r2SCAN gives neutral Mg on the As site in Pd2MgAs in Pnma (32-atom host supercell) an average outward displacement of the defect's nearest neighbors of 0.067 Å and a maximum atomic displacement in the host lattice of 0.272 Å.

r2SCAN predicts that a neutral Sb vacancy (site 3 of 3) in GaAl5As3Sb3 in Cm (24-atom cell) has an average outward displacement of the defect's nearest neighbors of -0.185 Å and a maximum atomic displacement in the host lattice of 0.557 Å.

r2SCAN predicts that a neutral vacancy on the Ba sublattice (site 2 of 2) in Sn2PbBa3O9 in P-3m1 (30-atom host supercell) has an average outward displacement of the defect's nearest neighbors of 0.062 Å and a maximum atomic displacement in the host lattice of 0.132 Å.

r2SCAN predicts that a neutral Sc-on-Y antisite in YScRhPt in P4mm (32-atom cell) has an average outward displacement of the defect's nearest neighbors of -0.051 Å and a maximum atomic displacement in the host lattice of 0.081 Å.